Computed values

crystal; system; theory; result
first TS in the aqueous-phase, NH3-promoted hydrolysis of the Ge-Si bond of SiGe modeled as the cluster Ge(OH)3-SiH3; "3 further explicit waters, etchant at 1 mol/L, associative path; at this point: Ge-O forms and H transfer"; B3LYP-D4/C-PCM; "Ge(central)–Si(leaving) bond length 2.395 Å; magnitude of the imaginary wavenumber 759 cm-1; length of the forming Ge–O bond 2.167 Å; ∠(forming bond, bond to LG) 88 °"
the intermediate in the aqueous oxidation of the Ge-Si bond of Ge(OH)3-SiH3 (a cluster model of SiGe) by H2SO5; "3 further explicit waters, etchant at 1 mol/L, its parts already together, multistep oxidation; at this point: with the bond broken and nothing in its place"; B3LYP-D4/C-PCM; Ge(central)–Si(leaving) bond length 6.140 Å